Calculations on Co5BiO12 (C2/m) with PBE+D3(BJ) yield a largest local spin magnetic moment μ_spin of 0.643 μ_B.